Lu4Sc2IrO12 in P1, no. 1 / optB88-vdW (remark: doubtful: it includes the strain energy of another functional's geometry) / excess enthalpy over a mechanical mixture of R-3 Sc6IrO12 and R-3 Lu6IrO12 5.202 meV/atom
LuSc5IrO12 in P1, no. 1 / mBEEF (remark: doubtful: it includes the strain energy of another functional's geometry) / excess enthalpy over a mechanical mixture of R-3 Sc6IrO12 and R-3 Lu6IrO12 2.394 meV/atom